Computed values

Fe2KLiO4 (Ama2)
functional: r2SCAN meta-GGA
largest atom-resolved magnetic moment: 3.48 μB
magnetization: 0.00 T
min(E_non-FM) − EFM: -456 meV per magnetic atom

Co2F9K3 (P-3m1)
functional: r2SCAN meta-GGA
mass density: 3.37 g/cm^3
formation energy with respect to competing phases: 38 meV per atom
energy of cohesion: 4.02 eV per atom